LiGeTe2 (R-3m) by r²SCAN+rVV10 → ρ<sub>calc</sub> 5.66 g cm⁻³, decomposition energy ΔE<sub>d</sub> (compound minus competing phases) 78 meV per atom, cohesive energy (E<sub>coh</sub>) 3.08 eV per atom, electronic density of states at the Fermi level N(E<sub>F</sub>) 0.29 per eV per atom [experiment: LiGeTe2 (triclinic): density 4.9 g/cm³ (X-ray density)]
Bi<sub>10</sub>Mo<sub>3</sub>O<sub>24</sub> (C2) by HSE06 → calculated minimum direct energy gap 4.00 eV, ρ<sub>calc</sub> 7.71 g cm⁻³, decomposition energy ΔE<sub>d</sub> (compound minus competing phases) -8 meV per atom
Ge<sub>4</sub>SnTe<sub>5</sub> (R3m), temperature: 600, bands: hse06, carriers: electrons, doping: 19 by strained cells' levels (r²SCAN, without spin-orbit coupling) → deformation potential Ξ of the conduction band 2.9 eV
Sc3In3Te4I4 (R3m), (02-21) surface by r²SCAN+rVV10 → surface energy 0.3 J/m^2